compound  symmetry  method  remark  mixing energy relative to Nb₃VO₈ and Ta₃VO₈ in the C222 structure [meV/atom]
TaNb₂VO₈  C222  DFT (PBE)  doubtful: it includes the strain energy of another functional's geometry  -28.42